| Formula | Symmetry | Case | Functional | Result |
|---|---|---|---|---|
| TaWMo | Amm2 | - | MS2 | DOS within ~0.2 eV of E_F 0.466 states/eV per atom |
| SiPb | I-4m2 | - | PBEsol | DOS within ~0.2 eV of E_F 0.459 states/eV per atom; ⟨v_F⟩ 12.04 10⁵ m/s |
| CsCl-type cobalt aluminide | - | +1.5% [111] uniaxial strain | PBE | DOS within ~0.2 eV of E_F 0.423 states/eV per atom; ⟨v_F⟩ 3.132 10⁵ m/s; strain energy per atom 2.725 meV per atom; longitudinal stress in uniaxial tension (+) or compression (−) 4.712 GPa |
| TaReS4 | P-6m2 | external pressure of 6 GPa | MS2 | DOS within ~0.2 eV of E_F 0.680 states/eV per atom |